Compound, Case, Theory, Remark, "Electron-impact ionization rate coefficient (Maxwellian electrons, kT = 2 eV) [m³/s]", "Electron-impact ionization rate coefficient (Maxwellian electrons, kT = 3 eV) [m³/s]", "Electron-impact ionization rate coefficient (Maxwellian electrons, kT = 5 eV) [m³/s]", "Electron-impact ionization rate coefficient (Maxwellian electrons, kT = 10 eV) [m³/s]"
gaseous RuBr(CO)3, name: bromotricarbonylruthenium, binary-encounter-Bethe (BEB) theory on G0W0 levels//ωB97X-D3(BJ), not checked against measurements, 7.3e-16, 5.1e-15, 2.9e-14, 1.4e-13